DFT results

Formula & Space group & System & Method & Result \\
\hline
orthorhombic WMo2N3 & #36 & under an applied pressure of 5 GPa & r2SCAN & longest distance from N to its first shell of neighbours 2.188 Å; change in volume -1.298 % \\
monoclinic Ga3P2N & #9 & +3% strain applied along the [100] axis & PBEsol & longest distance from N to its first shell of neighbours 2.035 Å; mean transverse strain -0.680 % \\
orthorhombic AlB3N4 & #38 & under an applied pressure of 2 GPa & rVV10 & longest distance from N to its first shell of neighbours 1.666 Å; change in volume -4.718 % \\
ZrNb7N8 & C2/m & -1% biaxial strain in the (010) plane & PBE & longest distance from N to its first shell of neighbours 2.317 Å; strain normal to the (010) plane 0.907 % \\
In2Ga2N3As & Pmm2 & +1% biaxial strain in the (100) plane & PBEsol & longest distance from N to its first shell of neighbours 2.187 Å; strain normal to the (100) plane -0.825 % \\
monoclinic HfTi5C3N3 & #8 & +3.6% equibiaxial strain in (100) & r2SCAN & longest distance from N to its first shell of neighbours 2.279 Å; strain normal to the (100) plane -1.638 % \\
SnGeSi4N8 & Pm & +1.5% uniaxial strain along [001] & PBEsol & longest distance from N to its first shell of neighbours 2.003 Å; mean transverse strain -0.367 % \\
orthorhombic Al3B5N8 & #44 & - & rev-vdW-DF2 & longest distance from N to its first shell of neighbours 1.629 Å \\